Within harmonic transition-state theory on RPBE//rev-vdW-DF2, the reaction SiCl3F* → SiCl2F* + Cl* on Si-terminated MnP-type RhSi(011) (axes b < a < c) (remark: further bonds break past the saddle; the reactant is unbound in this method, so this means little) is found to have a log10 of the forward rate constant in s⁻¹ at 200 °C of 0.7, a log10 of the forward rate constant in s⁻¹ at 300 °C of 2.8 and a log10 of the forward rate constant in s⁻¹ at 400 °C of 4.2.
Within harmonic transition-state theory on r2SCAN+rVV10//rev-vdW-DF2, CH3C(CH3)NH* dissociation to CH3C(CH3)N* + H* at the (111) surface of molybdenum (remark: the same calculation in rev-vdW-DF2 missed its lab check on barriers) is found to have a log10 of the forward rate constant in s⁻¹ at 200 °C of 3.6, a log10 of the forward rate constant in s⁻¹ at 300 °C of 5.4, a log10 of the forward rate constant in s⁻¹ at 400 °C of 6.6, a log10 of the backward rate constant in site⁻¹ s⁻¹ at 300 °C and unit coverages of 0.2 and a log10 of the reactive sticking coefficient at 300 °C of 0.0.